First-principles data

## Sn at the Σ5 (210)[001] symmetric tilt boundary in body-centred cubic W, 1.11 solute atoms per nm²
r2SCAN results
remark: this method missed its lab check
min. E_seg, E(most stable segregation site) − E(most stable site in bulk W): -1.30 eV